First-principles data

* hexagonal VNi3 (P63/mmc): MEAM (force field) lowest optical phonon at the zone centre (negative if imaginary) -233.1 cm⁻¹
* Ba2IrO6 (Fm-3m): SevenNet-l3i5 (machine-learned potential) lowest optical phonon at the zone centre (negative if imaginary) -62.97 cm⁻¹
* orthorhombic YTaO4 (Pmn21): DFT-PBEsol lowest optical phonon at the zone centre (negative if imaginary) 64.79 cm⁻¹
* VRuRhZn (F-43m): MACE-MPA-0 (machine-learned potential) lowest optical phonon at the zone centre (negative if imaginary) 160.1 cm⁻¹
* rhombohedral HfSn2S3Se3 (R3): rVV10 lowest optical phonon at the zone centre (negative if imaginary) 53.84 cm⁻¹
* CaCu3 (R-3m): PET-MAD-S 1.6 (machine-learned potential) lowest optical phonon at the zone centre (negative if imaginary) 89.64 cm⁻¹
* PtTa2Se6 (C2/m): rVV10 lowest optical phonon at the zone centre (negative if imaginary) 44.31 cm⁻¹
* orthorhombic SrGaBi (Pnma): DFT-PBEsol lowest optical phonon at the zone centre (negative if imaginary) 20.50 cm⁻¹
* orthorhombic SrAg2GeS4 (I222): PET-MAD-S 1.6 (machine-learned potential) lowest optical phonon at the zone centre (negative if imaginary) 55.11 cm⁻¹
* monoclinic InGaSSe (P2/m): DFT-PBEsol lowest optical phonon at the zone centre (negative if imaginary) 41.55 cm⁻¹
* Rh7In3 (C2/m): PET-OMat-S (machine-learned potential) lowest optical phonon at the zone centre (negative if imaginary) 61.24 cm⁻¹
* tetragonal BeAg2SnTe4 (I-42m): DFT-PBEsol lowest optical phonon at the zone centre (negative if imaginary) 37.46 cm⁻¹
* tetragonal CaPtAl (P4/nmm): MACE-MPA-0 (machine-learned potential) lowest optical phonon at the zone centre (negative if imaginary) 81.64 cm⁻¹
* orthorhombic Fe5Co6Si (Immm): DFT-PBEsol lowest optical phonon at the zone centre (negative if imaginary) 117.4 cm⁻¹
* IrPdGe (P4/nmm): MACE-MPA-0 (machine-learned potential) lowest optical phonon at the zone centre (negative if imaginary) 35.77 cm⁻¹
* tetragonal BaPtPdIn2 (P4/nmm): PET-MAD-S 1.6 (machine-learned potential) lowest optical phonon at the zone centre (negative if imaginary) 21.72 cm⁻¹
* tetragonal Ta4PtNi (P4/mcc): EAM (force field) lowest optical phonon at the zone centre (negative if imaginary) 47.04 cm⁻¹
* CsRb4I5 (Immm): DFT-PBEsol lowest optical phonon at the zone centre (negative if imaginary) 21.16 cm⁻¹
* tetragonal MnCo2Al3 (P4/mmm): PET-OMat-S (machine-learned potential) lowest optical phonon at the zone centre (negative if imaginary) 158.5 cm⁻¹
* SiBiTe3 (R-3): rVV10 lowest optical phonon at the zone centre (negative if imaginary) 27.94 cm⁻¹
* MnFe8 (I4/mmm): MEAM (force field) lowest optical phonon at the zone centre (negative if imaginary) 107.7 cm⁻¹
* monoclinic FrSeO2F (P21/m): PET-MAD-S 1.6 (machine-learned potential) (remark: doubtful: it relaxed to a cell whose proportions differ from the given one's by over 8%) lowest optical phonon at the zone centre (negative if imaginary) 25.07 cm⁻¹
* tetragonal Mn3FeNi2 (P4/mmm): MEAM (force field) lowest optical phonon at the zone centre (negative if imaginary) 131.8 cm⁻¹
* Sc2ZrAl6 (P6/mmm): DFT-PBEsol lowest optical phonon at the zone centre (negative if imaginary) 139.5 cm⁻¹